Compound	Case	Theory	Remark	Line energy of a shear domain wall in the Frenkel-Kontorova model [eV/nm]	Tensile domain wall energy γDW from the Frenkel-Kontorova model [eV/nm]	Frenkel–Kontorova soliton width for a tensile wall [nm]
bilayer of SnSSe (Se-Sn-S from the bottom) on SnSSe (S-Sn-Se from the bottom) sliding from AbC AcB to AbC BaC stacking	anion positions in capital letters, lowest atomic plane first	DFT-LDA	not checked against measurements	0.876	1.428	4.82
a parallel bilayer of GaSe sliding from AbbA BccB to AbbA CaaC stacking	at +2% biaxial strain, sites lettered from the bottom, anions in capitals	optB86b-vdW	not checked against measurements; sensitive to the choice of valence shells	0.676	1.063	6.15
untwisted (0°) bilayer GaS under in-plane interlayer translation from AbbA BccB to AbbA CaaC	under a normal load of 2 GPa, stacking sequence read from the bottom, uppercase = anion	rev-vdW-DF2	not checked against measurements	0.997	1.605	4.75
a bilayer of MoSSe (S-Mo-Se from the bottom) on MoSSe (Se-Mo-S from the bottom) sliding from AbA BcB to AbA CaC stacking	at +2% biaxial strain, sites lettered from the bottom, anions in capitals	DFT-LDA	not checked against measurements	1.052	1.692	5.08